Calculated properties

Within G0W0 with the Wannier-Mott model (from r²SCAN), BaInAlTe4 (space group I222) (remark: with the binding by the Wannier-Mott model) is found to have a lowest G₀W₀-BSE excitation energy at Q = 0 of 2.47 eV.